{"compound": "ordered AlAs0.8P0.2", "space_group": "#82", "method": "PET-OMAD-S (machine-learned potential)", "second-order elastic constant C44 [GPa]": 49.18, "Poisson's ratio ν_H in the Hill approximation": 0.274, "Vickers hardness H_V from an empirical formula [GPa]": 5.640, "polycrystalline longitudinal sound velocity [km s⁻¹]": 5.893, "shear sound speed (polycrystalline) [km s⁻¹]": 3.288, "Debye temperature (elastic) [K]": 386.8}
{"compound": "BaPt2B2", "space_group": "I4/mmm", "method": "vdW-DF-cx", "calculated VBM–CBM gap [eV]": 0.00}